{"compound": "BeCdGeS3O", "space_group": "P1", "method": "SCAN0", "BeCdGeO4–BeCdGeS4 mixing energy (I-4 endmembers as reference) [meV/atom]": 41.36}
{"compound": "BeCdGeSO3", "space_group": "P1", "method": "SCAN0", "remark": "doubtful: the cell and its end members may not have kept one structure", "BeCdGeO4–BeCdGeS4 mixing energy (I-4 endmembers as reference) [meV/atom]": 7.002}